compound; symmetry; functional; remark; top zone-centre optical mode [1/cm]
Cs2RbMn2F7; I4/mmm; r2SCAN+U; without LO-TO splitting; 414